## CN in Pnnm, Be$_{\mathrm{N}}$, substitution level 1/16
mTASK results
net spin magnetisation per cell: 0.999 μ_B
largest local magnetic moment (spin contribution): 0.268 μ_B

## AuO$_{2}$Rh in P6$_{3}$/mmc, Au$_{\mathrm{Rh}}^{×}$, periodic cell with 32 atoms
r2SCAN+D3(BJ) results
remark: doubtful: the moment doesn't fit the electron count, so bands are partly filled on this k-mesh
net spin magnetisation per cell: 1.75 μ_B
largest local magnetic moment (spin contribution): 0.736 μ_B

## BaGd$_{2}$O$_{5}$Pd in P4/mbm, Ca$_{\mathrm{Ba}}$, substitution level 1/4
r²SCAN results
net spin magnetisation per cell: 56 μ_B
largest local magnetic moment (spin contribution): 6.905 μ_B

## cubic perovskite FeO$_{3}$Sr, Mg$_{\mathrm{Sr}}$, substitution level 1/7
HSE results
net spin magnetisation per cell: 28 μ_B
largest local magnetic moment (spin contribution): 3.637 μ_B

## AmOCl in P4/nmm, I substituting for Cl, 1 in 8
OFR2 results
net spin magnetisation per cell: 48 μ_B
largest local magnetic moment (spin contribution): 6.012 μ_B

## AsPSiZn in I2$_{1}$2$_{1}$2$_{1}$, Ge$_{\mathrm{As}}$, substitution level 1/8
GGA-PBEsol results
remark: doubtful
net spin magnetisation per cell: 0.182 μ_B
largest local magnetic moment (spin contribution): 0.037 μ_B

## monoclinic CaGe$_{2}$O$_{5}$, Cr$_{\mathrm{Ca}}$, substitution level 1/4
r²SCAN results
net spin magnetisation per cell: 4 μ_B
largest local magnetic moment (spin contribution): 3.311 μ_B

## scheelite-type O$_{4}$VY in I4$_{1}$/a, Ni$_{\mathrm{V}}$, dopant: Ni, 10%
r²SCAN results
remark: doubtful: the cells may be in different spin or electronic states, so their differences needn't come from the stated change
net spin magnetisation per cell: 3 μ_B
largest local magnetic moment (spin contribution): 1.471 μ_B

## ordered Mg$_{0.75}$Zn$_{0.25}$O in R3m, Ag$_{\mathrm{Mg}}$ (site 2 of 6), dopant: Ag, 16.7%
r²SCAN results
net spin magnetisation per cell: 1 μ_B
largest local magnetic moment (spin contribution): 0.394 μ_B

## Mn$_{3}$O$_{4}$ in I4$_{1}$/a, Va$_{\mathrm{Mn}}^{×}$ (site 2 of 2), periodic cell with 28 atoms
PBEsol+SOC results
net spin magnetisation per cell: 4.998 μ_B
largest local magnetic moment (spin contribution): 4.174 μ_B
maximum absolute site-resolved orbital moment m$_{orb}$: 0.019 μ_B

## TcCl3 in R-3m, Ru substituting for Tc, 1 in 6
HSE06+D3(BJ) results
net spin magnetisation per cell: 1 μ_B

## CsCrP2S7 in C2, As substituting for S (site 1 of 4), 1 in 28
SOGGA results
remark: doubtful: the run may have ended in a false, metastable or unconverged electronic or spin state
net spin magnetisation per cell: 13 μ_B

## F$_{6}$GaTi in R-3, Va$_{\mathrm{Ti}}^{×}$, periodic cell with 32 atoms
GGA-PBEsol results
net spin magnetisation per cell: 0.000 μ_B
largest local magnetic moment (spin contribution): 0.000 μ_B

## ordered In$_{0.25}$Ga$_{0.75}$Te$_{0.5}$Se$_{0.5}$ in R3m, Fe$_{\mathrm{Ga}}$ (next to 1 Ga and 3 Se), substitution level 1/12
r2SCAN+D3(BJ) results
net spin magnetisation per cell: 4.926 μ_B
largest local magnetic moment (spin contribution): 3.659 μ_B

## stannite Cu$_{2}$SiTe$_{4}$Zn in I-42m, Cr$_{\mathrm{Zn}}$, substitution level 1/4
r²SCAN results
net spin magnetisation per cell: 4 μ_B
largest local magnetic moment (spin contribution): 3.905 μ_B

## Ba$_{5}$Nb$_{4}$O$_{15}$ in P-3m1, Cd$_{\mathrm{Nb}}$ (3-fold site), substitution level 1/4
TASK results
net spin magnetisation per cell: 3.006 μ_B
largest local magnetic moment (spin contribution): 0.877 μ_B